Within r2SCAN+rVV10, a freestanding Hf₀.₅Zr₀.₅O₂ membrane with (111) faces and 5 cation layers, derived from the monoclinic P21/c polymorph (Hf/Zr alternating plane by plane, after adsorption of 1 NH₃ per side per 49 Å² cell) (remark: the same calculation in HSE06 missed its lab check; sensitive to the arrangement of H; the k-mesh can miss a band edge) is found to have an ionisation energy I from bulk E_v (mean of top and bottom faces) of 6.09 eV.

Within r2SCAN+rVV10, an antipolar o-HfO₂ (210) film (Pbca, freestanding, 12 cation layers thick) (Miller indices referred to a 10.0 × 5.2 × 5.0 Å cell, clean surface) (remark: not checked against measurements; the k-mesh can miss a band edge) is found to have an ionisation potential averaged over the two faces of 5.90 eV, an E_vac − E_CBM averaged over both faces of 1.64 eV and a calculated VBM–CBM gap (counting any surface states) of 4.3 eV.